At the DFT (r2SCAN) level, a (100)-oriented surface of Ti6In2O (C2/m, No. 12) shows a vacuum work function of 4.3 eV.
According to DFT (r2SCAN), Sc6In2O (Fm-3m, No. 225) has a V/N of 20 A^3/atom.
At the r2SCAN with the coupling to phonons level, Ho4BS3 (Cmmm, No. 65) shows a r2SCAN electronic specific heat coefficient γ, including any spin-orbit correction of 5.54 mJ/(mol K²).
At the DFT (r2SCAN) level, LaTiN2 (Pmmn, No. 59) shows a net magnetic moment μ of 0.0 Bohr magnetons per atom.
At the DFT (r2SCAN) level, a (11-20)-oriented surface of MgTi3Co4 (R-3m, No. 166) shows a specific surface energy of 2.2 J/m^2.
According to r2SCAN with independent particles and HSE06's gap, NdSb3Te6 (P2_1/m, No. 11) has a variation of the optical absorption onset with polarisation of 0.07 eV, a high-frequency dielectric constant ε_∞ in the independent-particle approximation of 21.22, a maximum theoretical power conversion efficiency (PCE) of a solar absorber layer 500 nm thick of 17.7 % and an α(589 nm) of 47.98 per μm.
According to hybrid DFT (HSE06), Cs2NbF6 (P-3m1, No. 164) has a calculated minimum direct band gap of 2.42 eV.
According to DFT (r2SCAN), the (111) surface of ZrAuIn (F-43m) (remark: may be polar) has a specific surface energy of 1.5 J/m^2.